{"formula": "thermal ALD of Mo on Mo(110) from MoO2Br2, then N2H4", "case": "doses: 10 Pa for 2 s then 100 Pa for 10 s, with 5 s purges", "xc": "a mean-field microkinetic model on optB88-vdW//rev-vdW-DF2 (worse than guessing on published processes)", "remark": "this model missed its lab check; saturation is unsure, as dense layers rebuild the surface; no growth of Mo, with solid MoN favoured; that may be false, as this functional puts deposition too far uphill", "net Mo growth per cycle at 200 °C [atoms/nm²]": 0.00, "net Mo growth per cycle at 300 °C [atoms/nm²]": 0.00, "net Mo growth per cycle at 400 °C [atoms/nm²]": 0.00}